Computed values

| Compound | Space group | Functional | Remark | E_form [eV atom⁻¹] | expt. |
|---|---|---|---|---|---|
| Cd2SnPbPSb3 | P1 | TM | - | 0.12 | - |
| SrCaLa2Pt | P4/mmm | optB86b-vdW | doubtful: it includes the strain energy of another functional's geometry | -0.40 | - |
| AlB2P2Sb | P3m1 | PBEsol+D3(BJ) | - | 0.02 | - |
| BaAs2Te4 | R-3m | SCAN | doubtful: it includes the strain energy of another functional's geometry | -0.41 | - |
| La5Si | Cmmm | r²SCAN+D3(BJ)-ATM | - | -0.19 | - |
| Pb4SSe2Te | P4/mmm | revTPSS | - | -0.50 | - |
| NbAu2 | I4/mmm | HSE06 | doubtful: it includes the strain energy of another functional's geometry | -0.01 | - |
| MoRh6Ga | P4/mmm | LDA | - | -0.33 | - |
| LaSF | R-3m | PBEsol+D3(BJ) | - | -3.08 | - |
| Zn2BiS | R-3m | HSE06 | - | -0.23 | - |
| In2B2N2SbAs | Cm | optB88-vdW | doubtful: it includes the strain energy of another functional's geometry | 0.03 | - |
| La2ScSi2 | Immm | HSE06 | - | -0.75 | - |
| Rb2LiLuF6 | Fm-3m | HSE06 | - | -3.46 | - |
| B2 PdAl | - | LDA | - | -0.92 | PdAl (phase not stated): formation enthalpy = -39 kcal/mol (298 K) |
| Ag2CuIn | Imm2 | LDA | doubtful: it includes the strain energy of another functional's geometry | 0.03 | - |
| LaCuSb | P63/mmc | r²SCAN | - | -0.91 | - |
| ZrPt8 | I4/mmm | GGA-PBEsol | - | -0.51 | - |
| MoGeSi | C2/c | mBEEF | doubtful: it includes the strain energy of another functional's geometry | -0.17 | - |
| Na2SrMgBi2 | P-4m2 | MS-B86bl | - | -0.45 | - |
| ordered SnS0.2Se0.8 | I4/mmm | GGA-PBEsol | - | -0.45 | - |
| A15 Nb3Te | - | HSE06 | - | -0.32 | - |
| PtAg8 | I4/mmm | GGA-PBEsol | - | 0.00 | - |
| LaAgPt2Al2 | Cccm | r²SCAN-L | - | -0.80 | - |
| Ga5P3Sb2 | I-4m2 | r²SCAN+D4 | - | -0.33 | - |
| AuAg2In | I-4m2 | GGA-PBEsol | - | -0.12 | - |
| Na2SrSnBr6 | R3 | r²SCAN | - | -1.78 | - |
| Cu2ZnCdV2O8 | C2/m | GGA-PBEsol | - | -1.65 | - |
| BaRu2Sn2 | I4/mmm | r²SCAN | - | -0.27 | - |
| Sr4MgTe5 | R-3m | r²SCAN | - | -1.81 | - |
| Ti3HfCN3 | P4/mmm | r²SCAN | - | -1.70 | - |
| Mg2HgZnTe4 | Pmm2 | HSE06 | - | -0.73 | - |
| ordered AgSe0.25S0.75 | Pm | r²SCAN-L | - | -0.06 | - |